First-principles data

formula & symmetry & case & functional & result \\
\hline
NbRh4Ge & P4/mmm & - & DFT-r2SCAN & G-modulus 110 GPa; E-modulus 289 GPa \\
Ir2N & P-3m1 & - & r2SCAN+rVV10 & net spin moment 0.00 μB per atom \\
Li2CaSn2Te4 & R-3m & - & DFT-r2SCAN & high-frequency dielectric constant ε∞ (r2SCAN) 10.30 \\
Ca3Cd2As2Se2 & R-3m & neutral Se vacancy, Se-rich & DFT-r2SCAN & defect formation enthalpy ΔHf 5.14 eV \\
Na2GaAlO4 & I-4 & - & DFT-r2SCAN & bulk modulus B 80 GPa \\
La2HfTaO7F & P-1 & (010) surface, against: GaN & band alignment (HSE06, as a correction to r2SCAN) & HSE06 conduction band offset relative to GaN 1.11 eV; Ev(GaN) − Ev at the HSE06 level 1.47 eV; lower of the electron and hole barriers from GaN (HSE06, most stable facet) 1.11 eV \\
GeAsS3F & C2/m & - & r2SCAN+rVV10 & net spin moment 0.00 μB per atom \\
V5W16MoSnSb & I4mm & - & DFT-r2SCAN & G-modulus 95 GPa; E-modulus 250 GPa \\
Si3P4 & I-42m & - & LAK & ΔHf -0.14 eV atom⁻¹ \\
HgCdIn6Ge6Sb2O28 & P1 & - & DFT-r2SCAN & net spin moment 0.00 μB per atom \\
Rb4Co2W2N7 & P-1 & - & DFT-r2SCAN & V/N 19.4 Å³/atom \\
Cu11Au7Si2 (1 1 0) surface & C2 & - & DFT-r2SCAN & surface energy 1.31 J m⁻² \\